DFT results

CuGePS (R3m), +3% shear strain between [0001] and [1-100]; hybrid DFT (HSE06); E_strain: 2.224 meV/atom; shear stress τ: 1.246 GPa
WSnO₅ (C2), +3% uniaxial strain along [010], other dimensions held; MACE-MPA-0 (machine-learned potential); E_strain: 6.124 meV/atom; σ (uniaxial, tension positive): 5.097 GPa